Simulation summary

An O atom (bonded to 1 In, 1 Ga and 2 Zn; 2.73 Å from the defect) at interstitial H (charge -1; as a hydroxyl; nearest metals Zn at 2.3 Å, In at 2.5 Å, In at 2.6 Å, In at 2.7 Å and In at 2.9 Å) in a-InGaZnO4 (cooling rate 270 K/ps) was studied in r2SCAN (remark: such values missed their lab check; a learned potential made the glass; metals trap two of the electrons, and in HSE06 such forms are almost never as stable as charge +1), where its ¹⁷O NMR quadrupolar coupling parameter C_Q equals -4.29 MHz and its asymmetry parameter η of the electric field gradient tensor equals 0.80.